First-principles data

Calculations on the (10-10) surface of PtB (P-3m1) (ending in PtB over PtB) with r2SCAN yield a surface energy γ of 1.6 J/m2.
With r2SCAN, we obtain for the (101) surface of Zn2OS (I-42d) (ending in half a plane of Zn over S) a surface energy γ of 0.9 J/m2.
With r2SCAN, we obtain for the (001) surface of Ca2SiO3(OH)2 (Pbca, #61) (a half layer of O termination above H, O, Si, Ca, 2 O and H) a surface energy γ of 1.1 J/m2.
Calculations on the (0001) surface of La2Al2I (P6_3/mmc, #194) (a half layer of I termination above La) with r2SCAN+rVV10 yield a surface energy γ of 0.6 J/m2.
Calculations on the (010) surface of perovskite NdTiO3 (a half layer of NdO termination above O) with r2SCAN+U yield a surface energy γ of 2.0 J/m2.
With r2SCAN, we obtain for the (001) surface of Ba3Sr4O7 (Immm) (ending in half a plane of BaO over SrO) a surface energy γ of 0.7 J/m2.
Calculations on the (010) surface of Ba2Sr3Sb4 (P21/c) (ending in Ba over Sr) with r2SCAN+rVV10 yield a surface energy γ of 0.6 J/m2.
Calculations on the (100) surface of barium magnesium fluoride (BaMgF4) (Cmcm, #63) (BaMgF4 termination above BaMgF4) with r2SCAN yield a surface energy γ of 0.6 J/m2.
Calculations on the (0001) surface of Cs3Cr2Br9 (P6_3/mmc, #194) (Cs termination above 3 Br) with r2SCAN+U+rVV10 yield a surface energy γ of 0.2 J/m2.
Calculations on the (10-11) surface of Fe5Si3 (P63/mcm) (ending in Fe over FeSi) with r2SCAN yield a surface energy γ of 2.0 J/m2.
Calculations on the (103) surface of LuGa2 (Imma) (ending in Lu over 2 Ga) with r2SCAN yield a surface energy γ of 1.1 J/m2.
Calculations on the (110) surface of Tl2CdSnTe4 (I-42m, #121) (a half layer of Tl termination above Te) with r2SCAN+rVV10 yield a surface energy γ of 0.3 J/m2.